Relaxed structures from a DFT study of CH3CH(CH3)O adsorbed on Si/Ti-terminated C54-TiSi2(131) (axes a < b < c)

They can include metastable forms and reference structures, such as a clean host or a free molecule. Learned potentials proposed many of the starting structures, and made any amorphous part.

A slab (C3H7OSi48Ti24), relaxed in rev-vdW-DF2 with the first 36 atoms held:
83
Lattice="11.2998 0 0 -0.3276 9.7828 0 0 0 25" pbc="T T F"
Ti 2.534 0.134 6.02
Si -0.004 1.211 6
Si 8.731 2.317 6.04
Ti 6.192 3.394 6.02
Si 3.653 4.472 6
Si 1.088 5.578 6.04
Ti 9.849 6.655 6.02
Si 7.311 7.733 6
Si 4.746 8.839 6.04
Si 6.667 0.95 6.575
Si 4.103 2.057 6.615
Ti 1.564 3.134 6.596
Si 10.325 4.211 6.575
Si 7.76 5.317 6.615
Ti 5.221 6.395 6.596
Si 2.682 7.472 6.575
Si 0.117 8.578 6.615
Ti 8.879 9.656 6.596
Si 4.083 0.167 8.302
Si 1.518 1.274 8.342
Ti 10.279 2.351 8.322
Si 7.74 3.428 8.302
Si 5.175 4.535 8.342
Ti 2.636 5.612 8.322
Si 0.098 6.689 8.302
Si 8.832 7.796 8.342
Ti 6.294 8.873 8.322
Si 8.189 1.013 8.918
Ti 5.651 2.09 8.898
Si 3.112 3.168 8.878
Si 0.547 4.274 8.918
Ti 9.308 5.351 8.898
Si 6.769 6.428 8.878
Si 4.204 7.535 8.918
Ti 1.666 8.612 8.898
Si 10.427 9.69 8.878
Si 0.518 2.393 10.635
Si 4.171 5.649 10.625
Si 7.832 8.91 10.627
Si 5.598 0.258 10.686
Ti 3.053 1.33 10.672
Si 9.261 3.522 10.683
Ti 6.702 4.591 10.685
Si 1.612 6.791 10.694
Ti 10.362 7.854 10.681
Ti 9.726 1.041 11.183
Si 7.23 2.147 11.176
Ti 2.088 4.311 11.211
Si 10.889 5.41 11.182
Ti 5.758 7.553 11.179
Si 3.251 8.663 11.202
Si 0.956 0.001 11.289
Si 4.606 3.258 11.289
Si 8.272 6.52 11.272
Ti 7.129 0.279 12.885
Si 4.693 1.27 12.891
Si 1.976 2.475 12.95
Ti 10.788 3.553 12.902
Si 8.341 4.541 12.905
Ti 3.151 6.792 12.903
Si 0.689 7.819 12.92
Si 5.622 5.74 12.969
Si 9.294 8.995 12.978
Si 11.187 1.064 13.449
Ti 6.21 3.26 13.44
Ti 9.865 6.524 13.445
Si 8.745 2.102 13.516
Si 3.618 4.301 13.502
Si 1.093 5.389 13.527
Si 7.28 7.566 13.468
Si 4.818 8.566 13.509
Ti 2.542 0.033 13.638
O 2.6 0.189 15.412
H 4.22 2.121 16.328
H 1.709 2.506 16.453
H 4.892 0.5 16.678
C 2.725 0.62 16.755
H 0.623 1.152 16.871
C 4.111 1.222 16.957
C 1.605 1.603 17.074
H 2.291 9.502 17.39
H 4.254 1.511 18.009
H 1.643 1.899 18.133

A slab (C3H7OSi48Ti24), relaxed in rev-vdW-DF2 with the first 36 atoms held:
83
Lattice="11.2998 0 0 -0.3276 9.7828 0 0 0 25" pbc="T T F"
Ti 2.534 0.134 6.02
Si -0.004 1.211 6
Si 8.731 2.317 6.04
Ti 6.192 3.394 6.02
Si 3.653 4.472 6
Si 1.088 5.578 6.04
Ti 9.849 6.655 6.02
Si 7.311 7.733 6
Si 4.746 8.839 6.04
Si 6.667 0.95 6.575
Si 4.103 2.057 6.615
Ti 1.564 3.134 6.596
Si 10.325 4.211 6.575
Si 7.76 5.317 6.615
Ti 5.221 6.395 6.596
Si 2.682 7.472 6.575
Si 0.117 8.578 6.615
Ti 8.879 9.656 6.596
Si 4.083 0.167 8.302
Si 1.518 1.274 8.342
Ti 10.279 2.351 8.322
Si 7.74 3.428 8.302
Si 5.175 4.535 8.342
Ti 2.636 5.612 8.322
Si 0.098 6.689 8.302
Si 8.832 7.796 8.342
Ti 6.294 8.873 8.322
Si 8.189 1.013 8.918
Ti 5.651 2.09 8.898
Si 3.112 3.168 8.878
Si 0.547 4.274 8.918
Ti 9.308 5.351 8.898
Si 6.769 6.428 8.878
Si 4.204 7.535 8.918
Ti 1.666 8.612 8.898
Si 10.427 9.69 8.878
Si 0.518 2.393 10.634
Si 4.171 5.649 10.625
Si 7.832 8.91 10.627
Si 5.598 0.259 10.686
Ti 3.053 1.33 10.673
Si 9.261 3.522 10.683
Ti 6.701 4.592 10.686
Si 1.612 6.791 10.695
Ti 10.362 7.855 10.681
Ti 9.726 1.041 11.183
Si 7.23 2.147 11.176
Ti 2.088 4.311 11.211
Si 10.889 5.411 11.182
Ti 5.758 7.553 11.178
Si 3.251 8.663 11.202
Si 0.956 0.001 11.289
Si 4.606 3.259 11.289
Si 8.272 6.521 11.272
Ti 7.128 0.279 12.885
Si 4.693 1.27 12.891
Si 1.976 2.476 12.95
Ti 10.788 3.553 12.901
Si 8.341 4.542 12.905
Ti 3.151 6.792 12.902
Si 0.689 7.819 12.92
Si 5.622 5.741 12.97
Si 9.293 8.995 12.978
Si 11.186 1.064 13.448
Ti 6.209 3.26 13.44
Ti 9.865 6.524 13.444
Si 8.746 2.102 13.515
Si 3.619 4.302 13.501
Si 1.093 5.388 13.527
Si 7.28 7.566 13.468
Si 4.818 8.565 13.51
Ti 2.542 0.033 13.64
O 2.597 0.192 15.413
H 4.108 2.212 16.318
H 1.567 2.447 16.452
H 4.873 0.635 16.676
C 2.704 0.63 16.757
H 0.574 1.031 16.893
C 4.053 1.312 16.953
C 1.528 1.544 17.082
H 2.327 9.507 17.392
H 4.183 1.615 18.002
H 1.561 1.85 18.137

A slab (C3H7OSi48Ti24), relaxed in rev-vdW-DF2 with the first 36 atoms held:
83
Lattice="11.2998 0 0 -0.3276 9.7828 0 0 0 25" pbc="T T F"
Ti 2.534 0.134 6.02
Si -0.004 1.211 6
Si 8.731 2.317 6.04
Ti 6.192 3.394 6.02
Si 3.653 4.472 6
Si 1.088 5.578 6.04
Ti 9.849 6.655 6.02
Si 7.311 7.733 6
Si 4.746 8.839 6.04
Si 6.667 0.95 6.575
Si 4.103 2.057 6.615
Ti 1.564 3.134 6.596
Si 10.325 4.211 6.575
Si 7.76 5.317 6.615
Ti 5.221 6.395 6.596
Si 2.682 7.472 6.575
Si 0.117 8.578 6.615
Ti 8.879 9.656 6.596
Si 4.083 0.167 8.302
Si 1.518 1.274 8.342
Ti 10.279 2.351 8.322
Si 7.74 3.428 8.302
Si 5.175 4.535 8.342
Ti 2.636 5.612 8.322
Si 0.098 6.689 8.302
Si 8.832 7.796 8.342
Ti 6.294 8.873 8.322
Si 8.189 1.013 8.918
Ti 5.651 2.09 8.898
Si 3.112 3.168 8.878
Si 0.547 4.274 8.918
Ti 9.308 5.351 8.898
Si 6.769 6.428 8.878
Si 4.204 7.535 8.918
Ti 1.666 8.612 8.898
Si 10.427 9.69 8.878
Si 0.518 2.393 10.634
Si 4.171 5.649 10.625
Si 7.832 8.91 10.627
Si 5.598 0.259 10.686
Ti 3.052 1.33 10.673
Si 9.261 3.522 10.682
Ti 6.701 4.592 10.686
Si 1.612 6.791 10.694
Ti 10.362 7.855 10.681
Ti 9.726 1.041 11.183
Si 7.23 2.147 11.176
Ti 2.088 4.311 11.21
Si 10.889 5.411 11.181
Ti 5.758 7.553 11.178
Si 3.251 8.663 11.201
Si 0.956 0.001 11.289
Si 4.606 3.258 11.289
Si 8.272 6.52 11.272
Ti 7.128 0.279 12.885
Si 4.693 1.271 12.892
Ti 10.787 3.553 12.901
Si 8.341 4.542 12.905
Ti 3.151 6.793 12.902
Si 0.689 7.819 12.919
Si 1.976 2.476 12.951
Si 5.622 5.741 12.97
Si 9.294 8.995 12.978
Si 11.186 1.065 13.447
Ti 6.209 3.261 13.44
Ti 9.865 6.524 13.444
Si 8.746 2.102 13.516
Si 3.618 4.302 13.501
Si 1.093 5.388 13.527
Si 7.28 7.566 13.467
Si 4.818 8.565 13.51
Ti 2.541 0.032 13.638
O 2.591 0.181 15.412
H 3.986 2.27 16.35
H 1.436 2.35 16.499
H 4.845 0.733 16.668
C 2.68 0.598 16.763
H 0.532 0.87 16.919
C 3.988 1.356 16.965
C 1.455 1.435 17.112
H 2.361 9.462 17.38
H 4.109 1.641 18.02
H 1.477 1.724 18.173

A slab (C3H7OSi48Ti24), relaxed in rev-vdW-DF2 with the first 36 atoms held:
83
Lattice="11.2998 0 0 -0.3276 9.7828 0 0 0 25" pbc="T T F"
Ti 2.534 0.134 6.02
Si -0.004 1.211 6
Si 8.731 2.317 6.04
Ti 6.192 3.394 6.02
Si 3.653 4.472 6
Si 1.088 5.578 6.04
Ti 9.849 6.655 6.02
Si 7.311 7.733 6
Si 4.746 8.839 6.04
Si 6.667 0.95 6.575
Si 4.103 2.057 6.615
Ti 1.564 3.134 6.596
Si 10.325 4.211 6.575
Si 7.76 5.317 6.615
Ti 5.221 6.395 6.596
Si 2.682 7.472 6.575
Si 0.117 8.578 6.615
Ti 8.879 9.656 6.596
Si 4.083 0.167 8.302
Si 1.518 1.274 8.342
Ti 10.279 2.351 8.322
Si 7.74 3.428 8.302
Si 5.175 4.535 8.342
Ti 2.636 5.612 8.322
Si 0.098 6.689 8.302
Si 8.832 7.796 8.342
Ti 6.294 8.873 8.322
Si 8.189 1.013 8.918
Ti 5.651 2.09 8.898
Si 3.112 3.168 8.878
Si 0.547 4.274 8.918
Ti 9.308 5.351 8.898
Si 6.769 6.428 8.878
Si 4.204 7.535 8.918
Ti 1.666 8.612 8.898
Si 10.427 9.69 8.878
Si 0.514 2.388 10.625
Si 4.175 5.649 10.627
Si 7.833 8.915 10.635
Si 5.604 0.262 10.683
Ti 3.044 1.331 10.686
Si 9.255 3.53 10.695
Ti 6.705 4.594 10.681
Si 1.613 6.78 10.686
Ti 10.367 7.851 10.673
Ti 9.731 1.05 11.211
Si 7.232 2.15 11.182
Ti 2.101 4.292 11.178
Si 10.894 5.402 11.202
Ti 5.741 7.563 11.183
Si 3.245 8.669 11.177
Si 4.615 3.259 11.272
Si 8.271 6.523 11.289
Si 0.621 9.78 11.289
Ti 7.13 0.292 12.901
Si 4.683 1.281 12.905
Ti 10.793 3.531 12.902
Si 8.332 4.558 12.919
Ti 3.143 6.801 12.885
Si 0.708 7.792 12.891
Si 1.964 2.48 12.97
Si 5.636 5.734 12.978
Si 9.29 8.997 12.951
Ti 2.552 -0.001 13.44
Ti 6.207 3.263 13.444
Si 7.201 7.586 13.449
Si 11.261 1.04 13.502
Si 8.736 2.127 13.527
Si 3.623 4.305 13.467
Si 1.162 5.303 13.51
Si 4.76 8.624 13.515
Ti 9.856 6.554 13.639
O 9.914 6.706 15.413
H 0.218 8.642 16.342
H 8.99 9.002 16.455
H 0.901 7.026 16.689
C 10.033 7.13 16.759
H 7.926 7.637 16.889
C 0.114 7.741 16.968
C 8.904 8.101 17.082
H 9.934 6.224 17.388
H 0.254 8.027 18.021
H 8.948 8.403 18.139

A slab (C3H7OSi48Ti24), relaxed in rev-vdW-DF2 with the first 36 atoms held:
83
Lattice="11.2998 0 0 -0.3276 9.7828 0 0 0 25" pbc="T T F"
Ti 2.534 0.134 6.02
Si -0.004 1.211 6
Si 8.731 2.317 6.04
Ti 6.192 3.394 6.02
Si 3.653 4.472 6
Si 1.088 5.578 6.04
Ti 9.849 6.655 6.02
Si 7.311 7.733 6
Si 4.746 8.839 6.04
Si 6.667 0.95 6.575
Si 4.103 2.057 6.615
Ti 1.564 3.134 6.596
Si 10.325 4.211 6.575
Si 7.76 5.317 6.615
Ti 5.221 6.395 6.596
Si 2.682 7.472 6.575
Si 0.117 8.578 6.615
Ti 8.879 9.656 6.596
Si 4.083 0.167 8.302
Si 1.518 1.274 8.342
Ti 10.279 2.351 8.322
Si 7.74 3.428 8.302
Si 5.175 4.535 8.342
Ti 2.636 5.612 8.322
Si 0.098 6.689 8.302
Si 8.832 7.796 8.342
Ti 6.294 8.873 8.322
Si 8.189 1.013 8.918
Ti 5.651 2.09 8.898
Si 3.112 3.168 8.878
Si 0.547 4.274 8.918
Ti 9.308 5.351 8.898
Si 6.769 6.428 8.878
Si 4.204 7.535 8.918
Ti 1.666 8.612 8.898
Si 10.427 9.69 8.878
Si 0.518 2.393 10.634
Si 4.171 5.649 10.625
Si 7.832 8.91 10.627
Si 5.598 0.259 10.685
Ti 3.053 1.329 10.672
Si 9.261 3.522 10.683
Ti 6.702 4.592 10.685
Si 1.612 6.791 10.695
Ti 10.362 7.855 10.681
Ti 9.726 1.041 11.184
Si 7.23 2.147 11.176
Ti 2.089 4.312 11.211
Si 10.889 5.411 11.182
Ti 5.758 7.553 11.178
Si 3.251 8.663 11.202
Si 0.956 0.001 11.289
Si 4.606 3.259 11.289
Si 8.272 6.52 11.272
Ti 7.128 0.279 12.884
Si 4.693 1.27 12.89
Si 1.976 2.475 12.948
Ti 10.788 3.553 12.901
Si 8.341 4.542 12.905
Ti 3.151 6.792 12.902
Si 0.69 7.82 12.922
Si 5.622 5.74 12.969
Si 9.293 8.995 12.978
Si 11.187 1.064 13.45
Ti 6.21 3.26 13.439
Ti 9.865 6.524 13.445
Si 8.745 2.102 13.515
Si 3.619 4.301 13.502
Si 1.093 5.389 13.526
Si 7.28 7.566 13.468
Si 4.818 8.566 13.509
Ti 2.542 0.034 13.64
O 2.605 0.199 15.413
H 4.35 2.025 16.312
H 1.864 2.591 16.395
H 4.901 0.369 16.702
C 2.747 0.646 16.75
H 0.688 1.327 16.846
C 4.171 1.15 16.958
C 1.698 1.713 17.04
H 2.243 9.55 17.4
H 4.326 1.449 18.005
H 1.757 2.034 18.09
